We ran rev-vdW-DF2 on the reaction TaF* → Ta* + F* on N-terminated ε-TaN(10-11) and found that its tantalum-fluorine distance in the activated complex (bond being broken) is 2.55 Å, its TS imaginary mode frequency with a frozen slab (absolute value) is 150 1/cm, its net QTAIM charge on the adsorbate in the transition state is 0.32 e and its ZPE difference between transition state and initial state is -0.02 eV.